Calculated properties

## HfO2(-111) (monoclinic, hydroxylated, terminal OH 2.3/nm², bridging OH 2.3/nm²), band of the Hf-O stretch of OH bonded to Hf (one mode per cell) at the reacting site before the step O-H* + WF6 → O-WF5* + HF, cell area 1.3 nm²
r²SCAN+rVV10 results
mean bond distance of the stretching bonds: 2.037 Å
longitudinal Cartesian force constant between the bonded atoms: 12.6 eV/Å²

## gaseous SOCl⁺, singlet, cation of: chlorooxosulfur
ωB97X-D3(BJ) results
harmonic frequency ω_1 (of 3 modes, lowest first): 380 cm⁻¹
harmonic frequency ω_2 (of 3 modes, lowest first): 652 cm⁻¹
harmonic frequency ω_3 (of 3 modes, lowest first): 1402 cm⁻¹

## GaN (wurtzite), Li content 2.08% and Zr content 4.17% of cation sites, fully relaxed Ga45Zr2LiN48 supercell, one special quasi-random structure
DFT-LDA results
remark: not checked against measurements
longitudinal wave velocity along the c axis at constant electric displacement: 7.78 km s⁻¹

## pseudomorphic Ti on TiN(111), θ_O = 1 ML on the sites of the next N plane
r²SCAN+rVV10 results
equibiaxial mismatch strain ε_xx = ε_yy relative to the film's own hcp (0001) (tensile > 0): 2.0 %

## the reaction SiCl2* → SiCl* + Cl* on Si-terminated NbSi2(10-12)
rev-vdW-DF2 results
d(Si–Cl) at the transition state for the bond being cleaved: 2.34 Å
ν_imag of the transition state (magnitude, slab frozen): 31 cm⁻¹
net QTAIM charge on the adsorbate in the transition state: -0.60 e
ZPE(TS) − ZPE(reactant state): -0.02 eV

## elementary step CH3CNHCH2* → CH3CNCH2* + H* on the Ni-terminated (100) surface of δ-Ni2Si (axes b < a < c)
rev-vdW-DF2 results
d(N–H) at the transition state for the bond being cleaved: 1.39 Å
ν_imag of the transition state (magnitude, slab frozen): 1274 cm⁻¹
net QTAIM charge on the adsorbate in the transition state: -0.21 e
ZPE(TS) − ZPE(reactant state): -0.22 eV

## cubic AlIr [No. 221], free-standing [100] nanowire (d = 0.59 nm), 6-atom Al3Ir3 repeat unit
RPBE on rescaled r²SCAN geometries results
remark: not checked against measurements
energy ΔE above the bulk crystalline phase (T = 0 K): 1.356 eV/atom
energy relative to bulk, normalised to the nominal surface area (T = 0 K): 2.31 J m⁻²

## gas-phase dissociative electron attachment e⁻ + MoCpMe2 → MoMe2⁻ + Cp
r²SCAN-D4//ωB97X-D3(BJ) results
remark: not checked against measurements; a ground state's spin is unsure
thermochemical threshold at 0 K: 2.65 eV

## RuO4* → RuO3* + O* on Ru(0001) precovered with 5.9 NH/nm², surface cell area 1.02 nm²
harmonic transition-state theory on optB88-vdW//rev-vdW-DF2 results
remark: the same calculation in rev-vdW-DF2 missed its lab check on clean surfaces' barriers; may be too fast, as any rise to the separated fragments isn't counted
log10 of the reactive uptake coefficient at 300 °C, excluding site blocking by the layer: 0.0

## 4H-SiC [P63mc], Rh on Si's site, on the 2b site with 4 C neighbours at a mean 1.89 Å
HSE06 hybrid DFT results
maximum stable charge state, q_max: 1 e
lowest thermodynamically stable charge state: -2 e

## benzene adsorbed on Si(100)-(2×1), with one Cl on each dimer atom, intact molecule, surface coverage 0.85 nm^-2
r²SCAN+rVV10 results
shortest nonbonded C···Cl distance between adsorbate C and surface Cl: 3.45 Å

## bare TiN(100), reaction [C4H9S]* + Ru(EtCp)(dmpd) → dmpd* + [C4H9S]Ru(EtCp) (Ru(EtCp)(dmpd) = (2,4-dimethylpentadienyl)(ethylcyclopentadienyl)ruthenium) at a full inhibitor layer of butanethiol (bound by BuSH → C4H9S* + ½ H2; 5.6 per nm²), 1.78 nm² cell
optB88-vdW//r²SCAN+rVV10 results
remark: not checked against measurements; from a constrained structure, not a true saddle; the reference layer relaxed to a lower form
apparent barrier (transition state vs. separated reactants): 7.95 eV
barrier height measured from the adsorbed state: 8.57 eV

## AlN, point defect Si_N
DD-RSH-CAM results
remark: this method missed its lab check
(2+/1+) double donor level above the valence band: 2.36 eV
(2+/1+) double donor level below the conduction band: 4.04 eV
(1+/0) donor level above the valence band: 2.84 eV
(1+/0) donor level below the conduction band: 3.55 eV
(0/1-) acceptor level above the valence band: 3.49 eV
(0/1-) acceptor level below the conduction band: 2.91 eV
measured: AlN (P63mc): defect level below the conduction band 250 meV (for Si, donor, activation energy), defect level below the conduction band 250 meV (for Si, donor)

## cubic W [No. 229], point defect Ta_W
r²SCAN + defect scattering theory results
remark: spin-orbit coupling would change it
dρ_0/dc (c → 0): 0.444 μΩ cm per at.%

## amorphous Al2O3 with 7.2 OH per nm², reaction [CH3O3S]* + MoCl5 → Cl* + [CH3O3S]MoCl4 at a full inhibitor layer of methanesulfonic acid (bound by MeSO3H + OH* → CH3SO3* + H2O; 3.6 per nm²), 1.11 nm² cell
optB88-vdW//r²SCAN+rVV10 results
remark: not checked against measurements; one patch of a glass that a learned potential made; the slab has a lower form
reaction energy between isolated reactants and isolated products: 0.80 eV

## methylated amorphous SiO2 (a model of SiOCH), with 2.8 Si-CH3 and 1.4 OH per nm², reaction O-H* + Ru(PhEt)(Et-chd) → O-Ru(PhEt)(Et-chd·H)* (Ru(PhEt)(Et-chd) = (1-ethyl-1,4-cyclohexadiene)(ethylbenzene)ruthenium) at a full inhibitor layer of acetic acid (bound by AcOH + OH* → C2H3O2* + H2O; 0.7 per nm²), 1.45 nm² cell, gas at 10 Pa
transition-state theory on ωB97M-V//r²SCAN+rVV10 results
remark: not checked against measurements; crowded by its periodic images; one patch of a glass that a learned potential made; the product can fall back, so it assumes a further step that takes 1 s; the slab may have a lower form; with estimated vibrations
lg(r_net / s⁻¹) per site, competing pathways excluded, T = 150 °C: -18.5
lg(r_net / s⁻¹) per site, competing pathways excluded, T = 250 °C: -18.0
lg(r_net / s⁻¹) per site, competing pathways excluded, T = 350 °C: -17.7

## rhombohedral Sn4AuNi2 [No. 166], r2SCAN-optimized geometry
LAK results
mean Fermi velocity v_F: 9.52 ×10⁵ m/s

## perovskite SrTiO3 with 1 Ti replaced by Hf in a supercell of 4 formula units, (001) layer strained to match SrVO3 in plane, space group P4, pseudocubic setting with a ≤ b
DFT-LDA results
remark: not checked against measurements; for one orientation of the dopants; the cell is polar, so this may be a frozen ferroelectric's response; omits the quantum motion that keeps real SrTiO3 non-polar; includes local shifts around the defects
P_ion (formal charges): 12.7 μC cm⁻²

## bare (110) face of RuAl, surface Al atom (bonded to 6 Ru and 2 Al, and to O of the adsorbate; 0.1 Å above the adsorbate-free surface's top heavy atom) beside intact adsorbed Ti(OMe)4, at a coverage of 1.00/nm²
r²SCAN on r²SCAN+rVV10 geometries results
net Bader charge of the aluminum atom in the ground state: 1.98 e
q_Bader(Al) with the core hole (hole charge included): 0.77 e

## rocksalt BeO, stress-free, space group Fm-3m, pseudocubic axes a ≤ b ≤ c
DFT (PBEsol) results
remark: the rock-salt cell is probably only metastable
length of lattice vector a: 3.624 Å
lattice parameter b: 3.624 Å
c-axis lattice constant: 3.624 Å
volume per formula unit: 11.89 Å3

## 2H-WSe2 [No. 194], point defect As_i, under the most favourable growth conditions for the dopant, Δμ_As = 0 eV relative to the elemental phase
r²SCAN+rVV10 with HSE06 band edges results
remark: a lower state may be missing; not checked against measurements
formation energy (charge +3, Fermi level at VBM): 3.95 eV
formation energy (charge +2, Fermi level at VBM): 3.89 eV
formation energy (charge +1, Fermi level at VBM): 4.21 eV
formation energy (charge 0, Fermi level at VBM): 4.36 eV
formation energy (charge -1, Fermi level at VBM): 4.72 eV
defect formation energy with E_F halfway between the VBM and CBM: 3.97 eV

## gas-phase dissociative ionization e⁻ + Mg(NMe2)2 → Mg(NMe2)⁺ + NMe2 + 2 e⁻
B2GP-PLYP-D3(BJ)//ωB97X-D3(BJ) results
remark: not checked against measurements; a ground state's spin is unsure
thermochemical threshold at 0 K: 9.71 eV

## amorphous In-Ga-Zn oxide (In:Ga:Zn = 4:1:1), O atom (bonded to 2 In and 1 Zn at 1.92 to 2.06 Å), defect-free, quenched sample 2
r²SCAN with semicore states results
remark: such values missed their lab check; a learned potential made the glass
¹⁷O NMR quadrupolar coupling parameter C_Q: 4.58 MHz

## 2H-MoTe2 [No. 194], point defect Zr_Mo
r²SCAN+rVV10 with HSE06 band edges results
remark: a further charge may be stable
maximum stable charge state, q_max: 0.00 e
lowest thermodynamically stable charge state: -2 e

## crystalline InGaZnO4 (R3m) at a substitutional Ge doping level of 1.4×10²¹/cm³ (Zn-site fraction 11.1%), crystal with separate Ga and Zn layers, neutral dopants in a periodic supercell, undoped r2SCAN lattice parameters, without SOC
r2SCAN meta-GGA results
remark: the same calculation in HSE06 missed its lab check
Fermi level position with respect to the valence band edge (E_F − E_v): 3.591 eV
upward shift of the absorption onset energy: 1.849 eV
m*_opt (electrons): 0.611 m₀
Drude plasma frequency: 2.48 eV

## low-density a-InGaZnO4 (ρ = 5.24 g/cm³), O atom (bonded to 2 In and 2 Zn; to 2 In and 1 Zn without the defect; 3.17 Å from the defect) at interstitial H (charge +1; as a hydroxyl; nearest metals In at 2.6 Å, Zn at 2.7 Å, Zn at 2.7 Å, Zn at 2.7 Å and Ga at 3.3 Å)
HSE06 on r²SCAN geometries results
remark: such values missed their lab check; a learned potential made the glass
¹⁷O NMR quadrupolar coupling parameter C_Q: -2.85 MHz

## the reaction ScCl* → Sc* + Cl* on Al/Sc-terminated Al3Sc(111)
r²SCAN+rVV10//rev-vdW-DF2 results
remark: the same calculation in rev-vdW-DF2 missed its lab check; the saddle has no imaginary mode on a rigid slab
barrier height from the adsorbed reactant to the transition state: 1.10 eV

## Te(NCO)⁻ formation by electron attachment to gas-phase TeCl(NCO) with loss of a neutral chlorine atom
B2GP-PLYP-D3(BJ)//ωB97X-D3(BJ) results
remark: not checked against measurements
thermochemical threshold at 0 K: 0.06 eV

## the gas-phase reaction AlCl2(NSi2H6) → AlCl2 + NSi2H6, NSi2H6: disilylamido
a collision-limit estimate on ωB97M(2)//PBE0-D3(BJ) results
remark: not checked against measurements
maximum possible log10 k∞ at 200 °C, k∞ in s⁻¹: -32.5
maximum possible log10 k∞ at 300 °C, k∞ in s⁻¹: -23.4
maximum possible log10 k∞ at 400 °C, k∞ in s⁻¹: -17.1

## gaseous SiH3Et, name: ethylsilane
binary-encounter-Bethe (BEB) theory on Hartree-Fock orbitals with an ωB97M-V threshold results
remark: not checked against measurements
total cross section for ionization by electron impact at 12 eV: 0.139 Å²
total cross section for ionization by electron impact at 15 eV: 1.09 Å²
total cross section for ionization by electron impact at 20 eV: 3.44 Å²
total cross section for ionization by electron impact at 30 eV: 6.87 Å²
total cross section for ionization by electron impact at 50 eV: 9.43 Å²
total cross section for ionization by electron impact at 70 eV: 9.83 Å²

## O_i near the a-HfO2/a-In3GaZn2O8 interface, 5.8 Å into the amorphous In3GaZn2O8 from interface 2, bonded to 1 O at charge +2, bonded to 1 Ga + 2 In + 1 Zn at charge -2
HSE06 hybrid DFT results
remark: one site in one model; a metastable level; the glass itself may hold the carrier; the defect moves or rebonds away from this site; not converged with the cell's size; this method missed its lab check
charge transition level above the a-In3GaZn2O8 VBM for -1 → -2, at the fixed geometry of the initial charge state: 3.11 eV
energy gained by relaxing the defect in charge state -2 from the geometry of charge state -1: 1.74 eV
1D configuration coordinate offset ΔQ, charge states -1/-2: 4.7 amu^½ Å

## Al substituting for Ni at the coincidence interface of NiAl(110) with Ta-terminated WC-type TaN(0001), one antisite atom per 1.51 nm², matched at 13:20 surface cells, rotated by 16.1°, TaN strained by 1.5% and -0.6%
RPBE results
remark: not checked against measurements; an idealized interface, with no sites tried inside the TaN
energy of the solute at its most stable segregation site minus that on a substitutional site in bulk NiAl: -0.94 eV